DFT results

Q: What does r2SCAN give for tetragonal CdPt₅P (cadmium platinum phosphide) [P4/mmm, #123] (remark: without LO-TO splitting)?
A: The highest-frequency Γ mode without LO–TO splitting is 323 cm⁻¹.

Q: What does vdW-DF2 give for orthorhombic intermetallic NiAu₂Cu [Pmmm, #47]?
A: The mean density of states in a window of roughly ±0.2 eV centred on EF is 0.577 states/eV per atom and the mean magnitude of the group velocity on the Fermi surface is 4.654 10⁵ m/s.

Q: What does LDA give for tetragonal Ba₃PtO₄ (barium platinum oxide) [I4/mmm, #139]?
A: The computed smallest direct gap is 1.690 eV.

Q: What does HISS give for orthorhombic Pb₂Ge₃SeTe₄ [Imm2, #44]?
A: The average electron effective mass is 0.19 mₑ.

Task: estimate the MGGAC result for orthorhombic Na₃Ba₂CaP₂As [Amm2, #38].
Answer: direction-averaged hole mass mh (harmonic mean) 0.496 mₑ

Q: What does EAM (force field) give for tetragonal intermetallic Mg₂ZrCu [I4/mmm, #139]?
A: The mean atomic volume is 18.9 Å^3/atom.

Task: estimate the BLYP result for tetragonal intermetallic Y₃Au₂Ga [P4/mmm, #123].
Answer: E_form -0.84 eV atom⁻¹

Task: estimate the HSEsol result for orthorhombic HgMn₃STe₃ [Amm2, #38] (remark: not the ground state).
Answer: net magnetic moment μ 1.87 μ_B/atom

Q: What does LDA give for rhombohedral MgLu₂SiO₆ [R3̄, #148] (remark: doubtful: it includes the strain energy of another functional's geometry)?
A: The E_form is -3.46 eV atom⁻¹.

Task: estimate the WC result for rhombohedral Ag₂Si (silver silicide) [R3̄m, #166].
Answer: mean density of states in a window of roughly ±0.2 eV centred on EF 0.238 states/eV per atom

Q: What does r2SCAN+D3(BJ)-ATM give for tetragonal Ca₄AsSeSCl [I4̄m2, #119]?
A: The mean atomic volume is 24.8 Å^3/atom.

Task: estimate the SCAN result for trigonal intermetallic Sc₂HfIr₂ [P3̄m1, #164].
Answer: E_form -1.04 eV atom⁻¹